elementary step CCCH2CHC(O)O* + O* → CCCH2CC(O)O* + OH* on Ir(100) by harmonic transition-state theory on rev-vdW-DF2 (remark: this method missed its lab check on barriers) → log₁₀(k_1/s⁻¹), forward step, per site with θ = 1 for each adsorbed reactant, T = 200 °C 1.6, log₁₀(k_1/s⁻¹), forward step, per site with θ = 1 for each adsorbed reactant, T = 300 °C 3.7, log₁₀(k_1/s⁻¹), forward step, per site with θ = 1 for each adsorbed reactant, T = 400 °C 5.2, 300 °C reverse rate constant per site at unit coverages, log10(k/s⁻¹) 0.6
reaction Rh(cod)(Cp)* + O* → Rh(cyclo[CCHCHCHCH])(cod)* + OH* on Rh(211) precovered with 7.9 O per nm², 1.78 nm² cell, cod: 1,5-cyclooctadiene by harmonic transition-state theory on optB88-vdW//rev-vdW-DF2 (remark: the same calculation in rev-vdW-DF2 missed its lab check on clean surfaces' barriers; the surface itself rearranges; the layer rearranges into a higher form than its reference, and a lower one may exist; an adsorbate's ring lies on the surface, and has nearly left its metal; may be too fast, as any rise to the separated fragments isn't counted) → log₁₀(k_1/s⁻¹), forward step, per site with θ = 1 for each adsorbed reactant, T = 200 °C 4.6, log₁₀(k_1/s⁻¹), forward step, per site with θ = 1 for each adsorbed reactant, T = 300 °C 6.1, log₁₀(k_1/s⁻¹), forward step, per site with θ = 1 for each adsorbed reactant, T = 400 °C 7.2
bond scission CH3CH2I(a) → CH3CHI(a) + H(a) on Ru(0001) with an ethylbenzene adlayer of 1.3 molecules/nm², 1.59 nm² cell, PhEt: ethylbenzene by harmonic transition-state theory on r2SCAN+rVV10//rev-vdW-DF2 (remark: the same calculation in rev-vdW-DF2 missed its lab check on clean surfaces' barriers; further bonds break past the saddle) → log10 of the rate constant of the forward reaction in s⁻¹ at 200 °C 0.3, log10 of the rate constant of the forward reaction in s⁻¹ at 300 °C 2.5, log10 of the rate constant of the forward reaction in s⁻¹ at 400 °C 4.1
reaction Ni(tmeda)Cl2* → NiCl2* + tmeda* on Ni/Si-terminated NiSi(111) precovered with 7.8 Ni per nm², 1.54 nm² cell, tmeda: tetramethylethylenediamine by harmonic transition-state theory on r2SCAN+rVV10//rev-vdW-DF2 (remark: the same calculation in rev-vdW-DF2 missed its lab check on clean surfaces' barriers; an adsorbed state may be short-lived; it may split as it lands; the path may rise further; only an estimate, as no saddle converged; may be too fast, as any rise to the separated fragments isn't counted; may be bound too weakly, as this method favours another spin) → log10 of the rate constant of the forward reaction in s⁻¹ at 200 °C 8.1, log10 of the rate constant of the forward reaction in s⁻¹ at 300 °C 8.8, log10 of the rate constant of the forward reaction in s⁻¹ at 400 °C 9.2
the reaction (CH3)3CNH2* → (CH3)3CNH* + H* on Mo(110) precovered with 10.7 NH per nm², 1.12 nm² cell by harmonic transition-state theory on optB88-vdW//rev-vdW-DF2 (remark: the same calculation in rev-vdW-DF2 missed its lab check on clean surfaces' barriers; may be too fast, as any rise to the separated fragments isn't counted) → log10 of the rate constant of the forward reaction in s⁻¹ at 200 °C 1.9, log10 of the rate constant of the forward reaction in s⁻¹ at 300 °C 3.9, log10 of the rate constant of the forward reaction in s⁻¹ at 400 °C 5.3, log10 of the reactive sticking coefficient at 300 °C, neglecting site blocking by the layer -7.6
PF(a) → F(a) + P(a) dissociation step on the Al/Ru-terminated RuAl(110) facet by harmonic transition-state theory on optB88-vdW//rev-vdW-DF2 (remark: the same calculation in rev-vdW-DF2 missed its lab check on barriers) → log10 of the rate constant of the forward reaction in s⁻¹ at 200 °C 11.9, log10 of the rate constant of the forward reaction in s⁻¹ at 300 °C 12.0, log10 of the rate constant of the forward reaction in s⁻¹ at 400 °C 12.0, 300 °C reverse rate constant per site at unit coverages, log10(k/s⁻¹) 6.5
CH3CHCHC(CH3)O* → CH3CCHC(CH3)O* + H* on Co/Si-terminated CoSi2(110) by harmonic transition-state theory on r2SCAN+rVV10//rev-vdW-DF2 (remark: the same calculation in rev-vdW-DF2 missed its lab check on barriers) → log10 of the rate constant of the forward reaction in s⁻¹ at 200 °C 5.3, log10 of the rate constant of the forward reaction in s⁻¹ at 300 °C 6.7, log10 of the rate constant of the forward reaction in s⁻¹ at 400 °C 7.7, 300 °C reverse rate constant per site at unit coverages, log10(k/s⁻¹) 4.9, log10 of the reaction probability per gas-surface collision at 300 °C 0.0
reaction SiH2I2* → SiHI2* + H* on Ru/Si-terminated CsCl-type RuSi(110) precovered with 14.4 Si per nm², cell cross-section 0.97 nm^2 by harmonic transition-state theory on RPBE//rev-vdW-DF2 (remark: the surface itself rearranges; the reactant is unbound in this method, so this means little) → log10 of the rate constant of the forward reaction in s⁻¹ at 200 °C 6.1, log10 of the rate constant of the forward reaction in s⁻¹ at 300 °C 7.2, log10 of the rate constant of the forward reaction in s⁻¹ at 400 °C 8.0
the reaction AlH3Cl* + NiCl* → AlH2Cl* + NiHCl* on Al-terminated NiAl(100) by harmonic transition-state theory on optB88-vdW//rev-vdW-DF2 (remark: the same calculation in rev-vdW-DF2 missed its lab check on barriers) → log₁₀(k_1/s⁻¹), forward step, per site with θ = 1 for each adsorbed reactant, T = 200 °C 8.4, log₁₀(k_1/s⁻¹), forward step, per site with θ = 1 for each adsorbed reactant, T = 300 °C 9.3, log₁₀(k_1/s⁻¹), forward step, per site with θ = 1 for each adsorbed reactant, T = 400 °C 9.9, 300 °C reverse rate constant per site at unit coverages, log10(k/s⁻¹) 7.8